Computed values

| Formula | System | Theory | Remark | Result |
|---|---|---|---|---|
| 4-layer stack of H-MoTe2 in AbA BcB AbA BcB stacking | sites lettered from the bottom, anions in capitals, doped by two symmetric gates, carriers at 300 K, atoms held fixed | rev-vdW-DF2 | not checked against measurements | fraction of carriers in layer 1 from the bottom at an electron density of 0.3×10¹³ cm⁻² 0.17; fraction of carriers in layer 2 from the bottom at an electron density of 0.3×10¹³ cm⁻² 0.30; fraction of carriers in layer 3 from the bottom at an electron density of 0.3×10¹³ cm⁻² 0.40; fraction of carriers in layer 4 from the bottom at an electron density of 0.3×10¹³ cm⁻² 0.14; fraction of carriers in layer 1 from the bottom at an electron density of 1×10¹³ cm⁻² 0.19; fraction of carriers in layer 2 from the bottom at an electron density of 1×10¹³ cm⁻² 0.29 |
| 2-QL In₂S₃ film (α-In₂Se₃ prototype) with AcBbA–BcCaB stacking and a tetrahedral–tetrahedral interface | sites lettered from the bottom, anions in capitals, doped by two symmetric gates, carriers at 300 K, atoms held fixed | rev-vdW-DF2 | not checked against measurements | fraction of carriers in layer 1 from the bottom at an electron density of 0.3×10¹³ cm⁻² 0.48; fraction of carriers in layer 2 from the bottom at an electron density of 0.3×10¹³ cm⁻² 0.52; fraction of carriers in layer 1 from the bottom at an electron density of 1×10¹³ cm⁻² 0.48; fraction of carriers in layer 2 from the bottom at an electron density of 1×10¹³ cm⁻² 0.52; fraction of carriers in layer 1 from the bottom at an electron density of 3×10¹³ cm⁻² 0.48; fraction of carriers in layer 2 from the bottom at an electron density of 3×10¹³ cm⁻² 0.52 |